Simulation summary

## gas-phase ion-pair formation e⁻ + CuCp(py) → CuCp⁻ + pyridine⁺ + e⁻, py: pyridine
PBE0-D3(BJ)//ωB97X-D3(BJ) results
remark: not checked against measurements; a structure keeps a stray imaginary mode
thermochemical threshold at 0 K: 9.71 eV

## the gas-phase dissociative ionization e⁻ + GaMe(OSiMe3) → Ga(OSiMe3) + CH3⁺ + 2 e⁻
r²SCAN-D4//ωB97X-D3(BJ) results
remark: not checked against measurements
thermochemical threshold at 0 K: 10.96 eV

## gas-phase dissociative electron attachment e⁻ + CrO2HEt → CrO2H + C2H5⁻
r²SCAN-D4//ωB97X-D3(BJ) results
remark: not checked against measurements; the double hybrid and the other functionals disagree
thermochemical threshold at 0 K: 2.91 eV

## gas-phase ion-pair formation e⁻ + InMe(CF3) → InMe⁺ + CF3⁻ + e⁻
B2GP-PLYP-D3(BJ)//ωB97X-D3(BJ) results
remark: not checked against measurements
thermochemical threshold at 0 K: 6.76 eV

## e + SiClI2 → I + SiClI+ + 2e (dissociative ionization, gas phase)
r²SCAN-D4//ωB97X-D3(BJ) results
remark: not checked against measurements
thermochemical threshold at 0 K: 10.61 eV

## F⁻ + MnF⁺ ion-pair channel of gas-phase MnF2 under electron impact
CCSD(T)//ωB97X-D3(BJ) results
remark: not checked against measurements
thermochemical threshold at 0 K: 10.30 eV

## gas-phase DEA pathway of Ta(SiH3)Cl4 with TaCl4⁻ as the ionic fragment and SiH3 as the neutral fragment
B2GP-PLYP-D3(BJ)//ωB97X-D3(BJ) results
remark: not checked against measurements; a ground state's spin is unsure
thermochemical threshold at 0 K: 0.30 eV

## gas-phase dissociative ionization e⁻ + MoCl(OEt) → MoCl + OEt⁺ (rearranged) + 2 e⁻
CCSD(T)//ωB97X-D3(BJ) results
remark: not checked against measurements
thermochemical threshold at 0 K: 10.00 eV

## e + WFCl5 → F + WCl5+ + 2e (dissociative ionization, gas phase)
PBE0-D3(BJ)//ωB97X-D3(BJ) results
remark: not checked against measurements
thermochemical threshold at 0 K: 12.26 eV

## gas-phase dissociative ionization e⁻ + AsH2(OEt) → AsH(OEt) + H⁺ + 2 e⁻
r²SCAN-D4//ωB97X-D3(BJ) results
remark: not checked against measurements
thermochemical threshold at 0 K: 16.50 eV

## gas-phase dissociative ionization e⁻ + Hf(MeCp) → Hf⁺ + MeCp + 2 e⁻
CCSD(T)//ωB97X-D3(BJ) results
remark: not checked against measurements; spin-contaminated; an atom's spin-orbit lowering may be too small
thermochemical threshold at 0 K: 10.77 eV

## gas-phase DEA pathway of NbCl4(NCO) with NbCl4⁻ as the ionic fragment and NCO as the neutral fragment
ωB97M-V//ωB97X-D3(BJ) results
remark: not checked against measurements; far from the other functionals
thermochemical threshold at 0 K: 0.27 eV

## gas-phase dissociative electron attachment e⁻ + Mo(NtBu)2(NMe2)2 → Mo(NtBu)(NMe2)2⁻ + NtBu
PBE0-D3(BJ)//ωB97X-D3(BJ) results
remark: not checked against measurements
thermochemical threshold at 0 K: 4.27 eV

## gas-phase dissociative electron attachment e⁻ + HfI(NMe2)2 → HfI(NMe2) + NMe2⁻
B2GP-PLYP-D3(BJ)//ωB97X-D3(BJ) results
remark: not checked against measurements
thermochemical threshold at 0 K: 3.54 eV

## dissociative electron attachment to gas-phase HfOBr yielding O⁻ and HfBr
CCSD(T)//ωB97X-D3(BJ) results
remark: not checked against measurements
thermochemical threshold at 0 K: 6.12 eV

## e + HfCl3(OSiH3) → Cl + HfCl2(OSiH3)+ + 2e (dissociative ionization, gas phase)
PBE0-D3(BJ)//ωB97X-D3(BJ) results
remark: not checked against measurements
thermochemical threshold at 0 K: 12.48 eV

## formation of the AsH3⁺/BCl3⁻ ion pair in electron collisions with free BCl3(AsH3) molecules
r²SCAN-D4//ωB97X-D3(BJ) results
remark: not checked against measurements
thermochemical threshold at 0 K: 9.00 eV

## the gas-phase dissociative electron attachment e⁻ + RuCl(OH) → RuCl⁻ + OH
B2GP-PLYP-D3(BJ)//ωB97X-D3(BJ) results
remark: not checked against measurements
thermochemical threshold at 0 K: 2.38 eV

## gas-phase DEA pathway of GaCl(PH3) with GaCl⁻ as the ionic fragment and PH3 as the neutral fragment
B2GP-PLYP-D3(BJ)//ωB97X-D3(BJ) results
remark: not checked against measurements
thermochemical threshold at 0 K: 0.01 eV

## the gas-phase dissociative ionization e⁻ + GaCl2(NHtBu) → GaCl2⁺ + NHtBu + 2 e⁻
ωB97M-V//ωB97X-D3(BJ) results
remark: not checked against measurements
thermochemical threshold at 0 K: 11.58 eV

## gas-phase dissociative ionization e⁻ + GaF3(PMe3) → GaF2(PMe3) + F⁺ + 2 e⁻
PBE0-D3(BJ)//ωB97X-D3(BJ) results
remark: not checked against measurements
thermochemical threshold at 0 K: 22.92 eV

## gas-phase dissociative electron attachment e⁻ + AlCpH → AlCp + H⁻
CCSD(T)//ωB97X-D3(BJ) results
remark: not checked against measurements
thermochemical threshold at 0 K: 0.41 eV

## the gas-phase dissociative electron attachment e⁻ + HfCpH → HfH + Cp⁻
r²SCAN-D4//ωB97X-D3(BJ) results
remark: not checked against measurements; a ground state's spin is unsure; a structure keeps a stray imaginary mode
thermochemical threshold at 0 K: 2.86 eV

## gas-phase dissociative ionization e⁻ + WOF4(NHMe2) → WF4(NHMe2)⁺ + O + 2 e⁻
PBE0-D3(BJ)//ωB97X-D3(BJ) results
remark: not checked against measurements
thermochemical threshold at 0 K: 14.18 eV